Computed values

r2SCAN meta-GGA predicts that monoclinic RbFeSiO4 (Cm, monoclinic) has a mean atomic volume of 16.0 A^3/atom.
r2SCAN meta-GGA gives orthorhombic Ti3Cr3GaGe2 (Pnma, orthorhombic) a theoretical VBM–CBM gap of 0.00 eV.
r2SCAN+rVV10 predicts that orthorhombic Cs2Ag2PaTe4 (C222, orthorhombic) (remark: the magnetic order is undecided) has a max. atomic moment of 0.87 Bohr magnetons, a magnetization of 0.00 T and an energetic preference for ferromagnetism over the lowest-lying alternative ordering of 0.0 meV per magnetic atom.
r2SCAN+U gives tetragonal V4SiO10 (P42/m, tetragonal) a shear modulus of elasticity of 139 GPa and a Young's modulus of 357 GPa.
r2SCAN meta-GGA gives tetragonal BaAuInO4 (P4/nmm, tetragonal) a magnetic moment of 0.00 μB/atom.
r2SCAN meta-GGA predicts that Mn3FeC (Pm-3m) has a mean atomic volume of 12.2 A^3/atom.
r2SCAN+rVV10 predicts that Bi2SbTe5 (C2/m) has a mean atomic volume of 34.5 A^3/atom.
r2SCAN meta-GGA gives orthorhombic Ba2Ge2Bi (Pmc21, orthorhombic) a formation enthalpy of -0.81 eV per atom.